Simulation summary

r2SCAN+D3(BJ) gives InSbS3 [Cmc21, No. 36] (uniaxially strained by +1.2% along [010]) a longest S–X distance (X = first-shell neighbor) of 3.020 angstrom and a mean lateral strain ε_lat of -0.079 %.

r²SCAN predicts that ordered ZnSe0.6S0.2Te0.2 [Cm, No. 8] (biaxially strained by -1% in the (001) plane) has a longest S–X distance (X = first-shell neighbor) of 2.378 angstrom and a relative change in the (001) interplanar spacing of 1.080 %.

r²SCAN gives Ag2CdSnS4 [Pm, No. 6] (uniaxially strained by +1.5% along [100]) a longest S–X distance (X = first-shell neighbor) of 2.745 angstrom and a mean lateral strain ε_lat of -0.561 %.

r²SCAN predicts that Cu2CdSnS2Se2 [C2] (+0.75% biaxial strain in the (001) plane) has a longest S–X distance (X = first-shell neighbor) of 2.563 angstrom and a relative change in the (001) interplanar spacing of -0.837 %.

r2SCAN+D3(BJ) gives Sb4O2S2TeSe [Cm, No. 8] (uniaxially strained by +1% along [010]) a longest S–X distance (X = first-shell neighbor) of 2.434 angstrom and a mean lateral strain ε_lat of -0.177 %.

r²SCAN predicts that ordered SnS1.5Se0.5 [Ima2, No. 46] has a longest S–X distance (X = first-shell neighbor) of 2.596 angstrom.

HSE06 gives InGaS2Se [Cm, No. 8] (biaxially strained by +2.25% in the (001) plane) a longest S–X distance (X = first-shell neighbor) of 2.524 angstrom and a relative change in the (001) interplanar spacing of -1.679 %.

r²SCAN gives Ba4SeS2Te [Pmmm] (+1.5% uniaxial strain along [001]) a longest S–X distance (X = first-shell neighbor) of 3.369 angstrom and a mean lateral strain ε_lat of -0.426 %.